| compound | method | net Bader charge on the adsorbate [e] | work function change on adsorption (one adsorbate per 1.12 nm²) [eV] | highest harmonic wavenumber of the adsorbate [cm-1] |
|---|---|---|---|---|
| BN/Mo(110) adsorption system | rev-vdW-DF2 | -1.26 | 0.08 | 1228 |